{"formula": "orthorhombic intermetallic CaTi2In3Ga", "sg": "No. 42", "xc": "GGA-PBEsol", "volume [Å³/atom]": 20}
{"formula": "La2YO3", "sg": "P-3m1", "case": "(11-20) surface, 10.5 Å film", "xc": "BEEF-vdW", "density of states within about 0.2 eV of the Fermi level [states/eV per atom]": 0.508}
{"formula": "WC-type ZrTe", "case": "Pb(Zr) defect, 1/18 substitution", "xc": "rev-vdW-DF2", "remark": "doubtful: it includes the strain energy of another functional's geometry", "substitution energy [eV]": 3.0}
{"formula": "orthorhombic intermetallic BaPd2Al3", "sg": "No. 63", "case": "Au(Pd) defect, 1/8 substitution", "xc": "mBEEF", "remark": "doubtful: it includes the strain energy of another functional's geometry", "substitution energy [eV]": 0.4}
{"formula": "tetragonal intermetallic BaAu2InSn", "sg": "No. 119", "case": "(100) slab, t_film = 4.6 Å", "xc": "DFT-LDA", "remark": "doubtful: it includes the strain energy of another functional's geometry", "surface energy [J/m2]": 0.8}
{"formula": "Ca2GaAl2", "sg": "C2/m", "case": "(010) surface, 4.5 Å film", "xc": "HSE03", "calculated band gap [eV]": 0.0}
{"formula": "monoclinic Cs2NH5", "sg": "No. 8", "case": "(010) slab, t_film = 10.9 Å", "xc": "BLYP+D3(BJ)", "remark": "doubtful", "calculated band gap [eV]": 3.2}
{"formula": "rhombohedral MgGa2Te4 (magnesium gallium telluride)", "sg": "No. 166", "case": "isolated sheet, 2-layer slab", "xc": "HSE06+D3", "mean distance to the nearest neighbour [Å]": 2.625, "height between the outermost atoms [Å]": 24.42, "mean spacing of the layers [Å]": 13.99}
{"formula": "tetragonal intermetallic TaW4Mo4", "sg": "No. 139", "case": "(100) slab, t_film = 4.7 Å", "xc": "GGA-PBEsol", "calculated band gap [eV]": 0.0}
{"formula": "La2YAg", "sg": "C2/m", "case": "neutral Ag vacancy, 32-atom cell", "xc": "HSE", "density of states within about 0.4 eV of the Fermi level [states/eV per atom]": 0.955}
{"formula": "CuAl2-type AgIn2", "case": "Ni(Ag) defect, 1/8 substitution", "xc": "PET-OMat-S (machine-learned potential)", "substitution energy [eV]": 0.0}
{"formula": "Ti2Ta2Zn", "sg": "Fmmm", "case": "(010) surface, 4.3 Å film", "xc": "PBEsol+DMFT", "calculated band gap [eV]": 0.0}
{"formula": "L12 TiAl3", "sg": "No. 221", "case": "Cd(Ti) defect, 25% Cd doping", "xc": "rSCAN", "density of states within about 0.4 eV of the Fermi level [states/eV per atom]": 0.440}
{"formula": "tetragonal Fe7Si (iron silicide)", "sg": "No. 139", "case": "(100) slab, t_film = 5.9 Å", "xc": "PET-OMat-S (machine-learned potential)", "surface energy [J/m2]": 2.4}
{"formula": "tetragonal NiIn2Te4 (nickel indium telluride)", "sg": "No. 82", "case": "I(Te) defect, 1/20 substitution", "xc": "HSEsol", "net spin moment of the cell [μB]": 9, "largest spin moment on one atom [μB]": 1.444}
{"formula": "ZrRh2Cu", "sg": "P4/mmm", "case": "Zn substituting for Cu, 1 in 8", "xc": "HISS", "remark": "doubtful", "density of states within about 0.4 eV of the Fermi level [states/eV per atom]": 0.370}